DFT results

Within r2SCAN, Cu2MgY2 (111) (P4/mbm) is found to have a workfunction of 3.34 eV.